Computed values

the Si-terminated fluorite NiSi2(111) / about 10 Å of melt-quenched TaN / Si-terminated fluorite NiSi2(111) junction, the lowest in energy of 3 small samples, listed from the bottom up, close-packed rows parallel, the two leads twinned by r²SCAN (remark: a learned potential made the glass) => net Bader charge per area of the lower NiSi2 -3.2 e/nm², net Bader charge per area of the TaN 3.3 e/nm², net Bader charge per area of the upper NiSi2 0.0 e/nm²